Crystal & Space group & System & Functional & Calculated smallest direct gap [eV] \\
\hline
trigonal Cd2STe & P3m1 & - & HSE06+D3(BJ) & 0.984 \\
trigonal Sn3S5Se & P3m1 & -2.25% biaxial strain in the (0001) plane & HSE06@PBE & 1.928 \\
Zn3S2Te & I-4m2 & -4.5% biaxial strain in the (001) plane & HSEsol & 1.767 \\
rhombohedral AlBP2 & R3m & - & DFT-r2SCAN & 1.834 \\